Simulation summary

When Ga2 O3 (C2/m) (β-gallia-type structure, axes b < c < a, β = 104°, in shear on (100) along [011], other stresses relaxed) is calculated with HSE06 on r²SCAN geometries (remark: on a coarse k-mesh that may miss the band edges), the band-gap energy at the highest point of the r2SCAN stress–strain curve is 3.27 eV.
We ran r²SCAN-D4/SMD//B3LYP-D4 on the aqueous cleavage of the Ge-H bond of Ge(SiH3)F2-H (a cluster model of SiGe) by F⁻ (3 further explicit waters, etchant at 1 mol/L, associative path) (remark: this method missed its lab check; the change with temperature is unreliable; ωB97M-V's barriers for Ge and SiGe are far above those from measured etch rates) and found that its log10 of the Eyring rate constant per bond (s⁻¹) at 80 °C and 1 M etchant is -4.5.
When the Σ3 [1$\bar{1}$0] asymmetric tilt grain boundary joining (44$\bar{5}$) and ($\bar{2}$$\bar{2}$7) grain faces in CsCl-type NiAl is calculated with r2SCAN (remark: not checked against measurements), the grain boundary energy per unit area is 0.575 J/m² and the ΔV/A is 0.14 Å.
We ran r²SCAN ΔSCF on r²SCAN+rVV10 geometries on a Cl atom (bonded to Ga, and to Zn of the surface) of intact adsorbed GaCl3 on bare amorphous InGaZnO4 (coverage 0.86 per nm²) (remark: its lab check passed, but had no case like this; one small patch, and a learned potential made the glass; partly dissociated, with a bond stretched by over 18%) and found that its Cl 2p3/2 binding energy (referenced to the vacuum level of the adsorbate-free surface, calibrated to one measured line) is 204.38 eV.
We ran PBEsol ΔSCF on HSE06 geometries on an O atom (bonded to 3 Al at 1.79 to 1.82 Å; 4.4 Å from the defect's centre; 0.8 Å into the amorphous Al2O3 from the interface) at an O vacancy (charge 0; 5.1 Å into the amorphous Al2O3 from the interface) in a stack of non-crystalline Al$_2$O$_3$ layer over a non-crystalline InGaZnO$_4$ underlayer (remark: atoms' shifts narrowly missed their lab check; one small model of the interface) and found that its O 1s binding energy shift with respect to the same atom without the defect is -0.12 eV, its O 1s ΔBE, initial-state part (with defect minus without, same atom) is -0.10 eV and its O 1s ΔBE, final-state part (with defect minus without, same atom) is -0.02 eV.
We ran ωB97M-V//ωB97X-D3(BJ) on the gas-phase dissociative electron attachment e⁻ + InEt2Cl → InEtCl⁻ + C2H5 (remark: not checked against measurements) and found that its 0 K thermochemical limit for the reaction is 0.37 eV.
We ran HSE06 on r²SCAN geometries on an O atom (bonded to 2 In and 1 Zn; 2.85 Å from the defect) at interstitial H (charge -1; as H on metal; nearest metals In at 1.9 Å, In at 1.9 Å, In at 2.4 Å, Zn at 2.7 Å and In at 3.0 Å) in a-InGaZnO (In:Ga:Zn = 10:1:1) (remark: such values missed their lab check; a learned potential made the glass; usually not the lowest form at this charge) and found that its ¹⁷O quadrupole coupling C_Q (eQV_zz/h) is 4.27 MHz.
When wurtzite-type AlN with magnesium substituted on 16.7% and silicon on 16.7% of the cation sites (stress-free, one quasi-random Al32Mg8Si8N48 cell) is calculated with r²SCAN+rVV10, the effective coordination number around N is 3.7 and the average bond length of N is 1.870 Å.
When a zero-bias MIM junction of FE Hf$_{0.5}$Zr$_{0.5}$O$_2$(111) (Pca2_1) with Ru(0001) on both sides (6 cation planes thick, ordered alloy, hcp Ru strained to fit the film, abrupt single-domain model, polarization counted from cubic fluorite, polarized from bottom to top, with one added O atom just above cation plane 1 from the bottom (by its place in the cubic fluorite), one per 45 Å², neutral cell, planes counted from the interface that the polarization points away from) is calculated with r²SCAN+rVV10 (remark: not checked against measurements; the defect is spread over several sites), the out-of-plane polar shift between the cation and anion sublattices at cation layer 1 is 0.34 Å, the out-of-plane polar shift between the cation and anion sublattices at cation layer 2 is 0.15 Å, the out-of-plane polar shift between the cation and anion sublattices at cation layer 3 is 0.14 Å, the out-of-plane polar shift between the cation and anion sublattices at cation layer 4 is 0.15 Å, the out-of-plane polar shift between the cation and anion sublattices at cation layer 5 is 0.15 Å and the out-of-plane polar shift between the cation and anion sublattices at cation layer 6 is 0.19 Å.
We ran CCSD(T)//ωB97X-D3(BJ) on the gas-phase dissociative ionization e⁻ + SiCpCl → SiCl + Cp⁺ + 2 e⁻ (remark: not checked against measurements) and found that its 0 K thermochemical limit for the reaction is 11.55 eV.
We ran ωB97M-V//ωB97X-D3(BJ) on gaseous GaCl2(NEt2) (name: dichloro(diethylamido)gallium) and found that its contribution of gallium 4s atomic orbitals to the molecular orbital holding the excess electron in the relaxed anion is 32 %, its contribution of gallium 4p atomic orbitals to the molecular orbital holding the excess electron in the relaxed anion is 24 %, its contribution of chlorine 3p atomic orbitals to the molecular orbital holding the excess electron in the relaxed anion is 19 %, its contribution of nitrogen 2p atomic orbitals to the molecular orbital holding the excess electron in the relaxed anion is 13 %, its fraction of the relaxed anion's excess-electron orbital outside the occupied free-atom shells is 6 % and its RMS radius of the excess-electron orbital in the relaxed anion is 2.1 Å.
When tetragonal (P42/nmc) HfO2 with Nd on 6.25% of the cation sites and compensating vacancies on 1.56% of the O sites (clamped to the polar phase's (111) plane at 0% biaxial strain, in its own lowest orientation, one quasi-random Hf30Nd2O63 cell) is calculated with r2SCAN (remark: not checked against measurements; the tetragonal cell is distorted, and is tetragonal only on average), the smallest pseudocubic lattice constant is 5.115 Å, the b$_{pc}$ (a$_{pc}$ ≤ b$_{pc}$ ≤ c$_{pc}$) is 5.121 Å and the longest pseudocubic lattice parameter is 5.173 Å.
We ran CCSD(T)//PBE0-D3(BJ) on the gas-phase reaction BH2(NEt2) → BH2(NHEt) + C2H4 (remark: not checked against measurements) and found that its one-step activation enthalpy at 298 K is 366.6 kJ mol⁻¹.
We ran HSE06-D3(BJ)//r²SCAN+rVV10 with a ωB97M-V cluster correction on the reaction F* + H* → HF(g) (recombinative desorption) at neighbouring atoms of two dimers in one row (Ge-F and Ge-H) on otherwise hydrogen-covered silicon (001)-(2×1) surface (2.36 nm² cell) (remark: not checked against measurements; a state with two lone dangling bonds may have a lower, spin-polarized form) and found that its energy change of reaction up to the adsorbed products is 1.78 eV.
When an O atom (bonded to 2 In and 2 Zn; 3.49 Å from the defect) at interstitial H (charge +1; as a hydroxyl; nearest metals Zn at 2.5 Å, In at 2.6 Å, Ga at 2.6 Å, In at 3.3 Å and Ga at 3.4 Å) in a-InGaZnO (In:Ga:Zn = 4:2:3) is calculated with r2SCAN (remark: not checked against measurements; a learned potential made the glass; includes a lasting rearrangement of the glass; without the cell's charged background, about 0.2 eV higher per unit of positive charge; with the core hole its sign may differ), the O 1s BE shift (initial state only) vs. mean O BE of the defect-free film is 0.09 eV and the defect-induced initial-state shift in the O 1s binding energy of the same atom is -0.06 eV.
When the process H$_2$O + Ge(SiH$_3$)$_3$(OSiH$_3$) → Ge(OH)(SiH$_3$)$_2$(OSiH$_3$) + SiH$_4$ in the aqueous phase (undissociated molecules at 1 mol/L in pure water, no explicit solvent) is calculated with LC-ωPBE-D3(BJ)/SMD//B3LYP-D4 (remark: checked against only a few measurements), the Δ$_r$G(25 °C) is -13.6 kJ mol⁻¹.